Computed values

- one Ir atom on free-standing monolayer 1T-PtS2 with two S vacancies, one in each face and as close as they can be, where it lands, in a periodic sheet of 46 atoms: HSE06+rVV10 on r2SCAN+rVV10 geometries highest occupied level relative to vacuum on the atom side -6.23 eV, E_LUMO vs. vacuum level on the side with the atom -4.82 eV
- free-standing monolayer h-BN with a single N vacancy, periodic boundary conditions, 71-atom sheet: HSE06+rVV10 on r2SCAN+rVV10 geometries highest filled level relative to the vacuum (upper face) -3.92 eV, lowest empty level relative to the vacuum (upper face) -2.13 eV
- one Ag atom on free-standing monolayer 1H-MoSe2 with two Se vacancies, one in each face and as close as they can be, where it lands, in a periodic sheet of 79 atoms: HSE06+rVV10 on r2SCAN+rVV10 geometries highest occupied level relative to vacuum on the atom side -5.15 eV, E_LUMO vs. vacuum level on the side with the atom -3.98 eV
- one Co atom on free-standing monolayer 1H-MoSe2 with a vacancy of one Mo and three of its Se neighbours (cut from the upper face), where it lands from above, in a periodic sheet of 77 atoms: HSE06+rVV10 on r2SCAN+rVV10 geometries highest occupied level relative to vacuum on the atom side -5.33 eV, E_LUMO vs. vacuum level on the side with the atom -4.47 eV
- one Pd adatom on free-standing monolayer 1H-MoS2 with a 21.8° pentagon/heptagon tilt grain boundary (S-S bonded), adsorption minimum, periodically repeated 120-atom sheet: HSE06+rVV10 on r2SCAN+rVV10 geometries (remark: the cell has a second, opposite boundary; the spin state depends on the k-mesh) highest occupied level relative to vacuum on the atom side -5.81 eV, E_LUMO vs. vacuum level on the side with the atom -5.41 eV
- single Pb atom on freestanding 1H-MoS2 monolayer with two adjacent S vacancies in the top S layer, adsorbed from above, 79-atom sheet supercell: HSE06+rVV10 on r2SCAN+rVV10 geometries highest occupied level relative to vacuum on the atom side -5.77 eV, E_LUMO vs. vacuum level on the side with the atom -4.77 eV
- one Cr atom on suspended single-layer 1H-MoSe2 with a vacancy cluster of one Mo plus three nearest-neighbour Se atoms, cut from the top face, adsorbed from above, 77-atom sheet supercell: HSE06+rVV10 on r2SCAN+rVV10 geometries highest occupied level relative to vacuum on the atom side -5.74 eV, E_LUMO vs. vacuum level on the side with the atom -4.77 eV
- one Pd atom on a free-standing trigonal-prismatic (1H) MoSe2 monolayer missing one Se atom from its upper face, adsorbed from above, 80-atom sheet supercell: r2SCAN+rVV10 highest occupied level relative to vacuum on the atom side -5.49 eV, E_LUMO vs. vacuum level on the side with the atom -4.16 eV